DFT results

Ba$_{3}$ScNb$_{2}$O$_{9}$ (space group P$\bar{3}$m1), neutral Ba vacancy (V$_\text{Ba}$) (site 2 of 2), 45-atom supercell, elemental reference states
functional: r2SCAN+SOC
defect formation energy: 3.17 eV

Rb$_{2}$ReFCl$_{5}$ (space group I4mm), neutral Rb vacancy (V$_\text{Rb}$), 36-atom supercell, elemental reference states
functional: DFT-HSE06
remark: doubtful: it includes the strain energy of another functional's geometry
defect formation energy: 4.89 eV

Mn$_{3}$Sb$_{2}$ (space group R$\bar{3}$m)
functional: DFT-PBEsol
frequency of the lowest Γ-point optical mode (negative values denote imaginary frequencies): 84.56 cm⁻¹

Pb7S3Se4 (space group C2/m), neutral S vacancy (site 2 of 2), 28-atom cell
functional: DFT-r2SCAN
average nearest-neighbor outward relaxation at the defect site: -0.037 Å
maximum change in position of a host atom: 0.164 Å

HfGeN$_{2}$O (space group Cm), C dopant on a N site (C$_\text{N}$) (next to 2 Ge and 1 Hf), sublattice concentration 1/14
functional: DD-r2SCANH
calculated maximum bandgap in the neighbourhood of the Fermi energy: 4.027 eV
calculated energy gap between occupied and unoccupied states: 4.027 eV
total magnetic moment per cell: 1 Bohr magnetons
largest on-site spin moment: 0.571 Bohr magnetons

AuAg$_{2}$GeSe$_{4}$ (space group I$\bar{4}$), neutral He interstitial (He$_\text{i}$), periodic cell with 32 atoms
functional: DFT-r2SCAN
electronic density of states near the Fermi level (within about 0.4 eV): 0.477 states/eV per atom

ordered PtSSe$_{0.5}$Te$_{0.5}$ (space group Cm), neutral Se on the Te site (Se$_\text{Te}$) (site 2 of 2), 36-atom supercell, elemental reference states
functional: r2SCAN+rVV10
defect formation energy: -0.15 eV

In$_{5}$SnSb$_{2}$AsTe (space group P1)
functional: PET-OMat-S (machine-learned potential)
E$_{f}$: -0.15 eV/atom

ZrTiMoPd (space group F-43m), (110) surface, 4.5 Å film
functional: DFT-r2SCAN
electronic density of states near the Fermi level (within about 0.2 eV): 0.712 states/eV per atom

HoTl$_{3}$ (space group Pm$\bar{3}$m), (111) slab, 5.4 Å thick
functional: DFT-PBEsol
E$_{surf}$: 0.58 J/m^2

CdZn3Se2Te2 (space group R3m), (11-20) surface, 4.2 Å film
functional: DFT-PBEsol
E$_{surf}$: 0.27 J/m^2

K2MgSnS4 (space group I-42m)
functional: DFT-r2SCAN
second-order elastic constant C$_{33}$: 95.63 GPa
second-order elastic constant C$_{44}$: 12.75 GPa
Poisson's ratio (Voigt–Reuss–Hill average): 0.245
longitudinal acoustic velocity (polycrystalline average): 4.170 km/s
speed of sound (shear waves, polycrystal): 2.423 km/s
elastic Debye temperature θ$_{D}$: 273.5 K

CoPdSi (space group P4/nmm), Ga dopant on a Si site (Ga$_\text{Si}$), sublattice concentration 1/8
functional: r2SCAN+rVV10
electronic density of states near the Fermi level (within about 0.4 eV): 0.518 states/eV per atom
largest on-site spin moment: 1.368 Bohr magnetons

SrMgSn (space group Pnma), (001) slab, 17.5 Å thick
functional: DFT (LDA)
remark: doubtful: it includes the strain energy of another functional's geometry
E$_{surf}$: 0.81 J/m^2

IrCo7Ni2 (space group C2/m), (100) surface, 12.5 Å film
functional: DFT (LDA)
electron work function: 4.24 eV

CoAl$_{11}$ (space group P$\bar{3}$m1), neutral Al vacancy (V$_\text{Al}$) (site 4 of 6), periodic cell with 48 atoms
functional: DFT-r2SCAN
remark: doubtful
total magnetic moment per cell: 3.653 Bohr magnetons

PaCl$_{4}$ (space group I4$_{1}$/amd), (110) slab, 11.7 Å thick
functional: SevenNet-0 (machine-learned potential)
E$_{surf}$: 0.13 J/m^2

Ti2VMoC4 (space group R3m), (11-20) surface, 6.0 Å film
functional: r2SCAN+SOC
electronic density of states near the Fermi level (within about 0.2 eV): 0.479 states/eV per atom

ordered Cs$_{1.5}$K$_{0.5}$AgSb (space group Pm)
functional: MACE-MPA-0 (machine-learned potential)
G$_{H}$: 5.69 GPa
VRH-averaged elastic modulus E: 15.15 GPa
Poisson's ratio (Voigt–Reuss–Hill average): 0.332
longitudinal acoustic velocity (polycrystalline average): 2.245 km/s
speed of sound (shear waves, polycrystal): 1.127 km/s
elastic Debye temperature θ$_{D}$: 108.6 K

WSTe (space group Cm), neutral S vacancy (V$_\text{S}$) (site 3 of 4), 24-atom supercell, elemental reference states
functional: DFT-HSE06
remark: doubtful: it includes the strain energy of another functional's geometry
defect formation energy: 3.37 eV

Pd$_{3}$Ni$_{7}$ (space group P$\bar{6}$m2)
functional: DFT-PBEsol
electronic density of states near the Fermi level (within about 0.4 eV): 1.622 states/eV per atom
electron spin polarization in an energy window around E$_{F}$: -59.31 %
G$_{H}$: 69.01 GPa
VRH-averaged elastic modulus E: 187.0 GPa
second-order elastic constant C$_{11}$: 331.0 GPa
second-order elastic constant C$_{12}$: 172.7 GPa

Sr$_{2}$IrAuIn$_{4}$ (space group Amm2), (010) slab, 6.7 Å thick
functional: DFT-r2SCAN
remark: doubtful
electronic density of states near the Fermi level (within about 0.2 eV): 0.622 states/eV per atom

TaMoAs$_{2}$ (space group P$\bar{3}$m1), Nb dopant on a Mo site (Nb$_\text{Mo}$), sublattice concentration 1/9
functional: SCAN+rVV10
remark: doubtful: it includes the strain energy of another functional's geometry
substitutional energy: -1.03 eV

Zr$_{3}$Fe$_{2}$Cu, slab model of the (110) surface, thickness ≈ 9 Å, Ag substituted for the outermost Cu
functional: DFT-r2SCAN
electron work function: 4.10 eV

CaRhSn$_{2}$ (space group Cmcm), (001) slab, 14.9 Å thick
functional: DFT-r2SCAN
average nearest-neighbour interatomic distance: 2.754 Å
height difference between the highest and lowest nuclei in the film: 14.06 Å
minimum nearest-neighbour distance: 2.634 Å

Co$_{2}$AgCu (space group P3m1), Mg dopant on a Cu site (Mg$_\text{Cu}$) (next to 3 Ag and 9 Cu), doped with 11.1% magnesium
functional: N12
electronic density of states near the Fermi level (within about 0.4 eV): 0.796 states/eV per atom
electron spin polarization in an energy window around E$_{F}$: -57.14 %
total magnetic moment per cell: 27.61 Bohr magnetons
largest on-site spin moment: 1.608 Bohr magnetons

MgAl2S4 (space group I-42m)
functional: DFT-r2SCAN
electron band mass: 0.44 m0

Y2Pt2In3 (space group C2/m), neutral In-on-Pt antisite, 28-atom cell
functional: HISS
electronic density of states near the Fermi level (within about 0.4 eV): 0.439 states/eV per atom

Cr5WOs2S8 (space group P1)
functional: DFT-PBEsol
E$_{f}$: -0.47 eV/atom

HfTeSCl$_{2}$ (space group Cm)
functional: HSE06+D3(BJ)
strong-absorption onset (α = 10 μm⁻¹): 2.392 eV
R(589 nm): 24.52 %
index of refraction n for 589 nm light: 2.950
k (589 nm): 0.173
index of refraction n for 193 nm light: 1.867
k (193 nm): 1.187

CaAgAuGeS$_{4}$ (space group C2)
functional: r2SCAN+rVV10
remark: doubtful: it includes the strain energy of another functional's geometry
mixing enthalpy with respect to I222 CaAg$_{2}$GeS$_{4}$ and I222 CaAu$_{2}$GeS$_{4}$: 6.495 meV atom⁻¹

SrIn$_{5}$ (space group F$\bar{4}$3m), Cd dopant on an In site (Cd$_\text{In}$) (6-fold site), sublattice concentration 1/20
functional: DFT-HSE06
remark: doubtful
substitutional energy: 0.01 eV